Q: What does ωB97M-V//ωB97X-D3(BJ) give for gaseous TiClI (name: chloroiodotitanium)?
A: The IE_v is 8.36 eV.

Q: What does r2SCAN-D4//ωB97X-D3(BJ) give for gaseous MoOCl(OiPr) (name: chloro(isopropoxo)oxomolybdenum) (remark: not checked against measurements)?
A: The IE_v is 8.09 eV, the IP_ad is 7.71 eV, the EA_vert is 1.17 eV, the electron affinity E(optimized neutral) − E(optimized anion) is 1.34 eV and the anion VDE is 1.46 eV.

Q: What does CCSD(T)//ωB97X-D3(BJ) give for gaseous HfH3(SH) (name: trihydrido(sulfanyl)hafnium) (remark: not checked against measurements)?
A: The IE_v is 10.53 eV, the ionization energy (adiabatic, cation rearranged) is 8.87 eV, the EA_vert is 0.36 eV, the electron affinity E(optimized neutral) − E(optimized anion) is 0.74 eV and the anion VDE is 1.04 eV.

Q: What does PBE0-D3(BJ)//ωB97X-D3(BJ) give for gaseous CrF (name: chromium monofluoride) (remark: not checked against measurements)?
A: The IE_v is 8.26 eV, the IP_ad is 8.16 eV, the EA_vert is 0.72 eV, the electron affinity E(optimized neutral) − E(optimized anion) is 0.73 eV and the anion VDE is 0.77 eV.